## 3C-silicon carbide (F-43m, no. 216), point defect $\mathrm{Zr_{C}}$, defect charge +2, off-center Zr resembling an interstitial next to a vacancy, scattering by free carriers excluded, 1e20 defects per cm³
r2SCAN + T-matrix and Boltzmann transport results
remark: this method missed its lab check on dopants that give free carriers; the defect's scattering is probably a little low; may not be converged in the phonon mesh
lattice thermal conductivity κ$_{L}$ at 300 K for a boundary mean free path of 20 nm: 23.4 W/(m·K)
lattice thermal conductivity κ$_{L}$ at 300 K for a boundary mean free path of 100 nm: 41.6 W/(m·K)
lattice thermal conductivity κ$_{L}$ at 300 K for a boundary mean free path of 1000 nm: 63.2 W/(m·K)